Formula; Case; Functional; Remark; Result
bare amorphous HfO2; "reaction Hf(NMe2)4 → Hf(NMe2)3* + NMe2* (Hf(NMe2)4 = tetrakis(dimethylamido)hafnium) at a full inhibitor layer of butanethiol (bound by BuSH → C4H9S* + H*; 0.8 per nm²), 1.19 nm² cell, gas at 10 Pa"; transition-state theory on rev-vdW-DF2//r2SCAN+rVV10; "not checked against measurements; an unconfirmed saddle; one patch of a glass that a learned potential made; with estimated vibrations"; "Arrhenius activation energy of the surface reaction starting from the adsorbed state at 250 °C 1.19 eV; log10(k/s⁻¹) from the adsorbed state at 250 °C 1.7; base-10 logarithm of the reverse rate coefficient in s⁻¹ at 250 °C 9.1; log10 of the forward turnover frequency in s⁻¹ at 250 °C, neglecting the reverse reaction 1.7"
OH-terminated amorphous SiO2 (4.1 OH nm⁻²); "reaction [C6H6O3P]* + Ru(tmm)(CO)3 → [C6H6O3P]Ru(tmm)(CO)2* + CO (Ru(tmm)(CO)3 = tricarbonyl(trimethylenemethane)ruthenium) at a full inhibitor layer of phenylphosphonic acid (bound by PhPO3H2 + OH* → PC6H6O3* + H2O; 3.4 per nm²), less one molecule per cell,, 1.45 nm² cell"; ωB97M-V//r2SCAN+rVV10; "not checked against measurements; an unconfirmed saddle; one patch of a glass that a learned potential made; the slab has a lower form"; "ΔE_TS (vs. separated reactants) 0.80 eV; activation energy from the adsorbed state 1.68 eV"
bare TiN(100) surface; "reaction Ru(chd)(CO)3 → Ru(chd)(CO)2* + CO* (Ru(chd)(CO)3 = tricarbonyl(1,3-cyclohexadiene)ruthenium) at a full inhibitor layer of aniline (bound by aniline → C6H6N* + ½ H2; 4.5 per nm²), 1.78 nm² cell"; optB88-vdW//r2SCAN+rVV10; "not checked against measurements; from a constrained structure, not a true saddle"; "ΔE_TS (vs. separated reactants) 3.98 eV; activation energy from the adsorbed state 4.60 eV; TS energy on the inhibited surface relative to that on the uninhibited surface, each at its best site 4.73 eV"
bare W(110); "H2O adsorbed on a full inhibitor layer of C6H6 (bound by C6H6 → C6H5* + ½ H2; 2.7 per nm²), 1.48 nm² cell, gas at 10 Pa"; transition-state theory on optB88-vdW//r2SCAN+rVV10; "r2SCAN+rVV10 missed its lab check on layers' densities and losses; includes a rearrangement of the surface"; log10(equilibrium coverage) of the molecularly adsorbed species at 250 °C, as a fraction of sites and with reactions neglected -10.4
bare Ru(0001); "dimethylbis(methylcyclopentadienyl)hafnium adsorbed on a full inhibitor layer of butanethiol (bound by BuSH → C4H9S* + ½ H2; 5.7 per nm²), 1.57 nm² cell"; r2SCAN+rVV10; not checked against measurements; energy change on adsorption of the intact molecule (negative if bound) -0.60 eV